Compound	Symmetry	System	experimental value	Theory	Remark	Result
reaction HMe-amd* → Me-amd* + H* on Co(0001)	-	HMe-amd: N,N'-dimethylacetamidine, Me-amd: N,N'-dimethylacetamidinate	-	RPBE//rev-vdW-DF2	not checked against measurements	Δ_rE for separately adsorbed species -0.55 eV
monoclinic zirconia	-	pair made of a F-on-O substitution and a Ti-on-Zr substitution (FO–TiZr), charge 0, spin 1/2, on the O site with 3 Zr at a mean 2.09 Å, about C1 symmetry, nucleus: Zr with 7 O at 2.06 to 2.29 Å, 3.38 Å from the atom with the most spin	-	r2SCAN on HSE06 geometries	-	∫(ρ↑ − ρ↓) dV over the atom's Voronoi cell 0.006 electrons
trimolybdenum silicide	#223	in the Cr₃Si structure	a = 4.89 Å (cubic)	DFT (r2SCAN)	-	unit-cell parameter a 4.885 Å
migration of the O atom deeper into NiAl at its Al-terminated (100) surface	-	O coverage 10.6 nm⁻² (7 per cell), least strongly bound atom, lowest-energy adsorption site → lowest-energy subsurface site (depth ≤ 2.15 Å), others stay on the surface	-	BEEF-vdW on rescaled rev-vdW-DF2 geometries	not checked against measurements; the layer reconstructs the surface, and other reconstructions may be lower; metastable, as a structure with a displaced host atom lies lower; a whole plane shifted sideways, so it may depend on the slab's size; the saddle leads to a state with a displaced host atom	overall electronic energy barrier (w/o ZPVE) 1.61 eV
indium arsenide	#216	relaxed [111] tensile loading at a fixed hydrostatic pressure of −2 GPa, stress and strain measured from equilibrium at that pressure	-	HSE06 on r2SCAN geometries	not checked against measurements	tensile σ_ideal (estimated at r2SCAN ε_peak) 7.95 GPa
polar Pca2₁ HfO₂ with cation-site fractions of 6.25% La and 6.25% Nb	-	Hf₂₈La₂Nb₂O₆₄ SQS supercell, one configuration, matched to the polar phase's (001) plane at +2% biaxial strain, own lowest-energy orientation	-	r2SCAN+rVV10	-	volume per cation 34.58 Å3; (σ_xx + σ_yy)/2 with z along the plane normal, tensile positive 5.9 GPa
thermal ALD of NiSi on Ni/Si-terminated NiSi(010) (axes b < a < c) from Ni(CH2CHCH2)Cp, then SiCl4, then H2	-	doses: 10 Pa for 2 s then 100 Pa for 10 s then 100 Pa for 10 s, with 5 s purges	-	a mean-field microkinetic model on RPBE//rev-vdW-DF2 (worse than guessing on published processes)	this model missed its lab check; growth from the precursor alone may be false; the precursor already loosens a ligand as it lands; the model has no sink for the precursor's carbon, so any that stays limits growth; saturation is unsure, as dense layers rebuild the surface; self-limited growth, off the film's composition, with solid C favoured	net growth per cycle of nickel at a deposition temperature of 200 °C 2.4 atoms/nm²; net growth per cycle of silicon at a deposition temperature of 200 °C 0.00 atoms/nm²
am-SiO₂ with a surface OH concentration of 4.1 per nm²	-	N atom (in a molecule with no bond to the surface; bonded to H and 2 C; accepting an H bond from O) of intact adsorbed HNEt2, adsorbed at an areal density of 0.69/nm²	-	r2SCAN on r2SCAN+rVV10 geometries	one small patch, and a learned potential made the glass; the surface is metastable, as it has a lower form; at best metastable, as a reacted form is lower	ground-state Bader charge of N -1.16 e; Q_Bader of N (final state, incl. core-hole charge) -1.15 e; number of electrons gained by the adsorbate on core-hole formation from Bader analysis, which overestimates the charge transfer 0.13
WOCl₄(ads) on Si-terminated t-WSi₂(112) with preadsorbed Si (14.5 nm⁻²)	-	1.24 nm² of surface per periodic cell	-	RPBE//rev-vdW-DF2	the same calculation in rev-vdW-DF2 missed its lab check on clean surfaces; the surface itself rearranges; the layer rearranges into a lower form than its reference; the search may have missed a lower arrangement of the layer	adsorbate binding energy (negative = attractive) -0.20 eV
amorphous 2:3:1 indium-gallium-zinc oxide	-	Ga atom (bonded to 4 O; 2.65 Å from the defect) at an O vacancy (charge +2; the missing O was bonded to 2 In, 1 Ga and 1 Zn; nearest metals In at 2.0 Å, Zn at 2.0 Å, In at 2.4 Å, Ga at 2.6 Å and Ga at 3.6 Å)	-	DFT (r2SCAN)	not checked against measurements; a learned potential made the glass; without the cell's charged background, about 0.2 eV higher per unit of positive charge; with the core hole its sign may differ	Ga 1s binding energy shift in the initial-state approximation, relative to the Ga mean in the pristine film 0.38 eV; defect-induced initial-state shift in the Ga 1s binding energy of the same atom 0.14 eV
dinickel silicide	#62	interstitial Br atom (Brᵢ), ground-state site, Br source: HBr, by-product: H₂	-	r2SCAN+rVV10 on rescaled r2SCAN geometries	not checked against measurements; the whole cell distorts with the interstitial, so it may depend much on the cell's size; the small cell strains the interstitial, raising its energy	solution energy E_sol excluding zero-point energy 8.03 eV; ZPE-corrected solution energy (ZPE from r2SCAN) 8.03 eV
amorphous In-Zn oxide (In:Zn = 1:3)	-	O atom (bonded to 2 In and 1 Zn; 2.92 Å from the defect) at an O vacancy holding one H (charge -1; as H on metal; the missing O was bonded to 3 In and 1 Zn; nearest metals Zn at 1.8 Å, In at 1.9 Å, Zn at 2.0 Å, In at 2.8 Å and In at 3.7 Å)	-	DFT (r2SCAN)	such values missed their lab check; a learned potential made the glass; it may ionize in a larger cell; metals trap two of the electrons, and in HSE06 such forms are almost never as stable as charge +1; includes a lasting rearrangement of the glass	electric quadrupole coupling constant C_Q of the O-17 nucleus 4.30 MHz; electric field gradient asymmetry parameter 0.31
solid Fe(C5H3BrI)(C5H5) (C5H3BrI has SMILES Brc1c[cH-]cc1I)	-	crystal of discrete molecules, P212121, 4 f.u. per primitive cell	-	r2SCAN+rVV10//rev-vdW-DF2	the same calculation in rev-vdW-DF2 missed its lab check on differences between like compounds; melting and decomposition are ignored	log10(p_vap/Pa) at 25 °C -1.3; log10(p_vap/Pa) at 50 °C 0.0; log10(p_vap/Pa) at 100 °C 2.1; log10(p_vap/Pa) at 150 °C 3.7; sublimation temperature at 1 Torr vapor pressure 373 K
surface decomposition of SiI₄* to SiI₃* + I* on the Si termination of Mo₅Si₃(110)	-	-	-	r2SCAN+rVV10//rev-vdW-DF2	the same calculation in rev-vdW-DF2 missed its lab check; the barrier may be too low, as DFT didn't follow the whole path; it probably has a faster way to split	activation energy from the adsorbed reactant 0.38 eV; transition-state energy relative to the gas-phase reactant -2.26 eV
Al–N bond cleavage in Al(OH)₂(H₂O)-NHAl(OH)₂(H₂O) (a cluster model of AlN) by H₃PO₄ in aqueous solution	-	3 additional explicit water molecules, 1 M etchant, pathway in which the metal first binds the incoming group	-	B3LYP-D4/C-PCM	this method missed its lab check; the metal has fewer neighbors than in many solids, so may react far more easily than its film; the metal may hold too few waters; ωB97M-V's barriers on metals are below measured ones; forms with a further bridge, which can be much lower, were left out	free energy rise between the two structures that determine the ωB97M-V barrier (25 °C) 48.3 kJ/mol
SiMe2(NMe2)2 adsorbed on chlorinated monoclinic HfO2(-111), with 2.3 terminal Cl and 6.9 bridging Cl per nm²	-	molecularly adsorbed at 0.76 per nm²	-	r2SCAN+rVV10	-	sum of the net atomic Bader charges over the adsorbate 0.03 e; adsorption-induced vacuum level shift -0.19 eV
CuAu-I ordered In₀.₅Ga₀.₅As	-	Zr-on-Ga substitution (ZrGa), chemically ordered alloy, most stable configuration at every charge state	-	hybrid DFT (HSE06)	not checked against measurements	relaxation volume in charge state +1 with the Fermi level at the valence band maximum 14.0 Å3; defect relaxation volume in charge state +1 at E_F = E_CBM 30.6 Å3; formation energy shift per percent of tensile biaxial (001) strain, q = +1, at E_F = E_V -114 meV/%; strain derivative of the defect formation energy, dE_f/dε, for uniaxial tensile stress along [100] (tetragonal cell axes), q = +1, E_F at the VBM -56 meV/%
wurtzite AlN	P63mc	Al on N's site, net spin 2 μB at charge +2 and 3 μB at charge +1	-	HISS + one-dimensional multiphonon theory with HSE06 coupling	other routes probably dominate; such values missed their lab check badly, and real capture can be far faster	direct nonradiative multiphonon electron capture cross section at T = 300 K, initial charge state +2 9.6e-23 cm²
H/Si(100)-(2×1) with H-Si-Si-H dimers	-	etch step (*Si)2(*SiH)SiH + HCl(g) → (*Si)2SiHCl + *SiH2 (HCl breaking the Si-Si dimer bond; biaxially strained by +2%), computational cell spanning 1.23 nm² in the surface plane	-	HSE06-D3(BJ)//r2SCAN+rVV10 with a CCSD(T) cluster correction	r2SCAN+rVV10 missed its lab check on barriers	activation barrier relative to the adsorbed reactants 1.67 eV; effective activation energy E_a,eff (greatest rise from any state to any later state) 1.67 eV
HI adsorbed on Si-terminated PtSi(011) (axes b < a < c) precovered with 6.3 I per nm²	-	1.58 nm² cell	-	rev-vdW-DF2	the surface itself rearranges	r(I–H) within the adsorbate 1.65 Å
bare β-Ga2O3(010)	-	ordered monolayer of the sulfonic acid C4H10O3S (R-SO3H → RSO3* + H*, R = butyl, H* on a surface anion), 2.91 molecules per nm², 2 per cell	-	rev-vdW-DF2	this kind of calculation missed its lab check; such changes were mostly too negative	ΔΦ (vacuum level shift, no band bending) -0.48 eV
B1 lead sulfide	-	interstitial Cr atom (Crᵢ)	-	r2SCAN+rVV10 with HSE06 band edges	a lower state may be missing; a charge may not be stable; a further charge may be stable; this method missed its lab check	q_max (stable charge states) 3 e
Si–N bond-breaking reaction of Si(NHSiH₃)₂(NH₂)-NH₂ (a cluster representing silicon nitride) with F⁻ and NH₄⁺ in water	-	explicit solvation by 3 extra waters, 1 molar etchant in preassociated form, associative channel	-	ωB97M-V/SMD//B3LYP-D4	this method missed its lab check; ωB97M-V's Si-N barriers are far below those from measured etch rates	effective activation Gibbs energy at 25 °C (maximum rise above the lowest preceding minimum, reactants included) 42.2 kJ/mol; log10 of the Eyring rate constant per bond (s⁻¹) at 25 °C and 1 M preassociated etchant 5.4
Mo((CH3)3CN)2(N(CH3)2)2 adsorbed on Si-terminated tetragonal MoSi2(112) precovered with 2.4 N(CH3)2 per nm²	-	1.65 nm² of surface per periodic cell	-	r2SCAN+rVV10//rev-vdW-DF2	the same calculation in rev-vdW-DF2 missed its lab check on clean surfaces; it binds differently on the clean surface	change in adsorption energy relative to the clean surface (positive = weaker binding) 0.79 eV